Computed values

We ran r2SCAN+rVV10 on the Ba₂CuO₂I(101̄1) surface (space group R3̄m) and found that its E_surf is 0.59 J/m2.
We ran DFT-r2SCAN on the (111) surface of ZrGa2 (space group P4/nmm) and found that its E_surf is 1.03 J/m2.
When the CsBa₄Au₅(001) surface (space group Cmcm) is calculated with DFT-PBE, the E_surf is 0.23 J/m2.
We ran r2SCAN+rVV10 on the half-Heusler LuPdSb(100) surface and found that its E_surf is 1.41 J/m2.
We ran DFT-PBE on the BaGe(010) surface (space group Cmcm) and found that its E_surf is 0.24 J/m2.
When the BaAlSi(101̄3) surface (space group P6₃/mmc) is calculated with r2SCAN+rVV10, the E_surf is 0.93 J/m2.
When the UOs₂Si₂(001) surface (space group I4/mmm) is calculated with DFT-r2SCAN, the E_surf is 1.86 J/m2.
When the Ba₃BiAlO₃(001) surface (space group P2₁/m) is calculated with r2SCAN+rVV10, the E_surf is 0.49 J/m2.
We ran DFT-r2SCAN on the PdHg₂(111) surface (space group P4/mmm) and found that its E_surf is 0.66 J/m2.
When the (100) surface of ReAl12 (space group Im-3) is calculated with DFT-r2SCAN, the E_surf is 1.30 J/m2.
When the NaZnAs(110) surface (space group F4̄3m) is calculated with r2SCAN+rVV10, the E_surf is 0.37 J/m2.
When the NiCu₂Zn(110) surface (space group P4/mmm) (no spin) is calculated with DFT-PBE, the E_surf is 1.68 J/m2.
We ran DFT-PBE on the Sr₂Pt₂In(001) surface (space group Immm) and found that its E_surf is 0.58 J/m2.
We ran r2SCAN+rVV10 on the RuVN(0001) surface (space group P3m1) and found that its E_surf is 2.42 J/m2.
We ran r2SCAN+rVV10 on the ScInTe₂(0001) surface (space group P3̄m1) and found that its E_surf is 0.23 J/m2.
We ran DFT-PBE on the (0001) surface of LaZrOs4 (space group P-3m1) (another cut) and found that its E_surf is 1.42 J/m2.
We ran DFT-r2SCAN on the ThRhGe(210) surface (space group Pnma) and found that its E_surf is 1.03 J/m2.
When the (111) surface of TaB (space group Cmcm) is calculated with DFT-PBE, the E_surf is 3.17 J/m2.
When the TlF(201) surface (space group Pbcm) is calculated with r2SCAN+rVV10, the E_surf is 0.27 J/m2.
We ran r2SCAN+rVV10 on the V₃AlH(111) surface (space group Pm3̄m) and found that its E_surf is 2.53 J/m2.
We ran DFT-r2SCAN on the (110) surface of TiFeOsSi (space group F-43m) (no spin) and found that its E_surf is 2.84 J/m2.
When the Ba₃AsN(101̄0) surface (space group P6₃/mmc) is calculated with r2SCAN+rVV10, the E_surf is 0.54 J/m2.
We ran DFT-r2SCAN on the CsZr₂Te₃(112̄0) surface (space group P6̄m2) and found that its E_surf is 0.34 J/m2.
When the YbThIr(010) surface (space group Cmcm) is calculated with r2SCAN+rVV10, the E_surf is 0.73 J/m2.